Simulation summary

Q: What does LDA give for the (10-10) surface of MnZnSe2 [P-3m1] (6.5 Å film)?
A: The net magnetic moment is 1.22 μB per atom.

Task: estimate the HSE06 result for CrAlO2Cl2 [Pmm2].
Answer: net magnetic moment 0.50 μB per atom

Task: estimate the LDA result for a 2D sheet of VNbS4 [Pm] (1 layer).
Answer: net magnetic moment 0.13 μB per atom

Task: estimate the PBE result for LiCrSSe [R3m].
Answer: net magnetic moment 0.75 μB per atom